When a substitutional Zn impurity at the Al site (8-fold site) in NbRh2Al3 (P4/mmm) (1 in every 12 substituted) is calculated with HSE06 hybrid DFT, the substitution energy is 1.0 eV.
We ran HSE06 hybrid DFT on a substitutional Ru impurity at the Bi site in tellurobismuthite (Bi2Te3) (1 in every 14 substituted) (remark: doubtful: it includes the strain energy of another functional's geometry) and found that its substitution energy is 0.9 eV.
We ran PET-MAD-S 1.6 (machine-learned potential) on a substitutional Bi impurity at the Sb site in Zn2Sn2P3Sb (C2) (1 in every 4 substituted) and found that its substitution energy is 0.4 eV.
We ran BLYP on a substitutional Sb impurity at the Zn site (site 3 of 7) in MgZn7S7Te (P1) (1 in every 14 substituted) (remark: doubtful: it includes the strain energy of another functional's geometry) and found that its substitution energy is 3.2 eV.
When a substitutional Co impurity at the Pd site (next to 6 Au, 2 Cr and 4 Pd) in CrPd3Au2 (P2/m) (1 in every 12 substituted) is calculated with vdW-DF2 (remark: doubtful: it includes the strain energy of another functional's geometry), the substitution energy is 0.8 eV.
We ran r2SCAN meta-GGA on a substitutional P impurity at the S site in Y8CTe3S3 (R-3m) (1 in every 6 substituted) and found that its substitution energy is 0.7 eV.
We ran r²SCAN+SOC on F substituting for B in AlB2-type HfB2 (P6/mmm) (1 in 16) and found that its substitution energy is 3.2 eV.
We ran MACE-MPA-0 (machine-learned potential) on a substitutional As impurity at the O site in antifluorite Li2O (1 in every 16 substituted) and found that its substitution energy is 7.0 eV.
When a substitutional Nb impurity at the Ta site (site 2 of 2) in Ta2WMoSe8 (P3m1) (1 in every 6 substituted) is calculated with MACE-MPA-0 (machine-learned potential) (remark: doubtful: it includes the strain energy of another functional's geometry), the substitution energy is -0.2 eV.
When a substitutional Te impurity at the Br site in CuGaBr4 (I-4) (1 in every 20 substituted) is calculated with DFT (PBEsol), the substitution energy is 1.8 eV.
We ran DFT (PBEsol) on a substitutional Sn impurity at the P site (3-fold site) in BaP3 (C2/m) (1 in every 24 substituted) and found that its substitution energy is 1.1 eV.
When a substitutional S impurity at the As site in In2Ga4As3Sb3 (P31m) (1 in every 9 substituted) is calculated with r²SCAN+SOC (remark: doubtful: it includes the strain energy of another functional's geometry), the substitution energy is 0.2 eV.
When Mn substituting for Sn in SnSb2Te4 (R-3m) (1 in 4) is calculated with HSE06 hybrid DFT (remark: doubtful: it includes the strain energy of another functional's geometry), the substitution energy is -0.7 eV.
We ran r²SCAN+D3(BJ) on a substitutional Br impurity at the Se site in HfGeSe (P4/nmm) (1 in every 16 substituted) (remark: doubtful) and found that its substitution energy is 1.0 eV.
We ran PET-MAD-S 1.6 (machine-learned potential) on a substitutional Lu impurity at the La site in La2Zn3Al6 (P31m) (1 in every 6 substituted) and found that its substitution energy is 0.7 eV.
When a substitutional Mg impurity at the Al site in Heusler NbRu2Al (1 in every 8 substituted) is calculated with DFT (PBEsol), the substitution energy is 1.6 eV.
When a substitutional Pt impurity at the Pd site (next to 2 Cu, 2 In and 8 Pd) in Pd6CuIn (P4/mmm) (1 in every 24 substituted) is calculated with r2SCAN meta-GGA, the substitution energy is 0.0 eV.
We ran OFR2 on a substitutional In impurity at the Zn site (site 1 of 2) in Mg8LaZn4 (I4/mmm) (1 in every 16 substituted) (remark: doubtful: it includes the strain energy of another functional's geometry) and found that its substitution energy is -0.2 eV.
We ran HSE06 hybrid DFT on a substitutional Zn impurity at the Ag site in PtAg2Cu3 (Pmmm) (1 in every 12 substituted) and found that its substitution energy is -1.0 eV.
When a substitutional Pb impurity at the In site in CaYAgIn (F-43m) (1 in every 8 substituted) is calculated with DFT-LDA (remark: doubtful: it includes the strain energy of another functional's geometry), the substitution energy is -0.3 eV.
When a substitutional P impurity at the S site (site 4 of 4) in Pb2SnS2Se (Pm) (1 in every 8 substituted) is calculated with DFT-LDA (remark: doubtful: it includes the strain energy of another functional's geometry), the substitution energy is 1.4 eV.
When Ga substituting for Si in CaPtSi (P213) (1 in 16) is calculated with MACE-MPA-0 (machine-learned potential), the substitution energy is 0.5 eV.
When Bi substituting for Zn in Mg2ZnO3 (P-3m1) (1 in 4) is calculated with PET-OMat-S (machine-learned potential), the substitution energy is 4.3 eV.
When a substitutional As impurity at the Sb site in Sn2Sb2Se5 (P-3m1) (1 in every 8 substituted) is calculated with rev-vdW-DF2 (remark: doubtful: it includes the strain energy of another functional's geometry), the substitution energy is 0.5 eV.
When Zn substituting for Cu in PtPd6Cu (P4/mmm) (1 in 4) is calculated with HSE06 hybrid DFT (remark: doubtful: it includes the strain energy of another functional's geometry), the substitution energy is -1.5 eV.
When a substitutional Zn impurity at the In site (site 2 of 4) in AuInSn (Cm) (1 in every 12 substituted) is calculated with r2SCAN meta-GGA, the substitution energy is 0.3 eV.
When Cd substituting for Al (site 1 of 2) in Ga3Al2BAs6 (P1) (1 in 4) is calculated with DFT-LDA (remark: doubtful: it includes the strain energy of another functional's geometry), the substitution energy is 1.5 eV.
We ran PET-OMat-S (machine-learned potential) on a substitutional Sc impurity at the Ta site (site 1 of 2) in Hf3Ta2NbC6 (P3m1) (1 in every 6 substituted) and found that its substitution energy is -0.4 eV.
When a substitutional As impurity at the Sb site in Ga4SnSb2Se (I-42m) (1 in every 10 substituted) is calculated with PET-OMat-S+D3(BJ) (machine-learned potential), the substitution energy is -0.4 eV.
When a substitutional I impurity at the S site (site 1 of 2) in Sc8P3S4O (R-3m) (1 in every 8 substituted) is calculated with r²SCAN+SOC (remark: doubtful: it includes the strain energy of another functional's geometry), the substitution energy is 2.4 eV.
We ran DFT (PBEsol) on a substitutional Ti impurity at the Ta site in Ta4AlGe (P4/mcc) (1 in every 16 substituted) and found that its substitution energy is -0.4 eV.
When a substitutional Al impurity at the Sn site (next to 6 S) in Sn5S6Se4 (Cm) (1 in every 10 substituted) is calculated with HSE06+D3(BJ), the substitution energy is -0.4 eV.